DFT results

compound & space group & case & functional & remark & highest optical phonon frequency at Γ [cm^-1] \\
\hline
cubic TlSr & Pm$\bar{3}$m, No. 221 & fixed SrHg cell & DFT (r2SCAN) & without LO-TO splitting & 103 \\